Computed values

Q: What does DFT-HSE06 give for a Si vacancy defect in zinc-blende SiGe (alloy with ordered site occupancies, energetically preferred defect structure taken separately for each charge) (remark: not checked against measurements)?
A: The minimum eigenvalue of the elastic dipole tensor P(q = +1), electron chemical potential at the VBM (positive for a defect that expands the host) is -5.6 eV, the elastic dipole P_mid (intermediate eigenvalue, positive for outward expansion of the crystal), charge +1, EF = VBM is -5.5 eV and the maximum eigenvalue of the elastic dipole tensor Pij for q = +1 and EF = E_VBM (positive = expansive) is 0.4 eV.

Q: What does DD-r2SCAN give for the O self-interstitial neighboring a Si dopant on a Hf site in HfZrO4 (HZO) [Pc] (alloy with ordered site occupancies, energetically preferred defect structure taken separately for each charge) (remark: not checked against measurements)?
A: The lowest principal elastic dipole moment at charge 0 (positive sign: defect expands the lattice) is -2.0 eV, the middle principal value of the elastic dipole tensor Pij at q = 0 (positive = expands the crystal) is 4.8 eV and the highest principal component of the elastic dipole tensor, P_max (charge state 0, positive for expansion of the host) is 14.1 eV.

Task: estimate the DFT-HSE06 result for a Sr dopant on a Ga site in GaN (gallium nitride) (ground-state configuration in each charge state) (remark: not checked against measurements).
Answer: lowest principal elastic dipole moment at charge 0 (positive sign: defect expands the lattice) 16.6 eV, middle principal value of the elastic dipole tensor Pij at q = 0 (positive = expands the crystal) 19.6 eV and highest principal component of the elastic dipole tensor, P_max (charge state 0, positive for expansion of the host) 21.3 eV

Task: estimate the DFT-HSE06 result for a N dopant on an O site neighboring a B dopant on a Mg site in MgO (magnesium oxide) (ground-state configuration in each charge state) (remark: not checked against measurements).
Answer: lowest principal elastic dipole moment at charge 0 (positive sign: defect expands the lattice) -0.5 eV, middle principal value of the elastic dipole tensor Pij at q = 0 (positive = expands the crystal) 1.6 eV and highest principal component of the elastic dipole tensor, P_max (charge state 0, positive for expansion of the host) 8.8 eV